DFT results

[HSE06 hybrid DFT] tetragonal HfNi4Al3 in P4/mmm, neutral Hf-site vacancy, 32-atom supercell, elemental reference states (remark: doubtful: it includes the strain energy of another functional's geometry): E_f = 2.88 eV
[r2SCAN meta-GGA] tetragonal Hf2PdAg3 in P4mm, neutral Ag antisite on the Hf site (next to 9 Ag and 1 Pd), 24-atom supercell, elemental reference states: E_f = 0.54 eV
[rev-vdW-DF2] monoclinic ordered Rb0.5K1.5AuP in Pm, neutral Au self-interstitial, 32-atom supercell, elemental reference states (remark: doubtful: it includes the strain energy of another functional's geometry): E_f = 1.52 eV
[r2SCAN meta-GGA] orthorhombic RuIr3O8 in Immm, neutral Ru antisite on the Ir site (site 2 of 2), 24-atom supercell, elemental reference states: E_f = -0.88 eV
[r2SCAN+D3(BJ)] monoclinic Rb2CaZn2S4 in C2/m, neutral Rb self-interstitial, 36-atom supercell, elemental reference states (remark: doubtful): E_f = 2.41 eV
[r2SCAN meta-GGA] rhombohedral Sc4IrCu2In in R-3m, neutral In-site vacancy, 32-atom supercell, elemental reference states: E_f = 1.89 eV
[rVV10] orthorhombic ordered GaTe0.25Se0.75 in Pmn2_1, neutral Ga-site vacancy (site 3 of 4), 32-atom supercell, elemental reference states (remark: doubtful): E_f = 2.06 eV
[rVV10] triclinic ordered MoS0.25Te1.75 in P1, neutral Te-site vacancy (site 7 of 7), 24-atom supercell, elemental reference states: E_f = 2.46 eV
[PET-OMAD-S (machine-learned potential)] orthorhombic ZrAuInSn in Pmmm, neutral In-site vacancy, 32-atom supercell, elemental reference states: E_f = 0.74 eV
[GGA-PBEsol] triclinic AuAsTe in P-1, neutral As self-interstitial, 30-atom supercell, elemental reference states: E_f = 0.88 eV
[GGA-PBEsol] trigonal Cd3Zn3S2Se4 in P3m1, neutral Se antisite on the S site (next to 4 Cd), 48-atom supercell, elemental reference states: E_f = 0.24 eV
[r2SCAN meta-GGA] Ti2CGe MAX phase in P63/mmc, neutral C interstitial, 32-atom cell, from the pure elements (remark: doubtful): E_f = 2.73 eV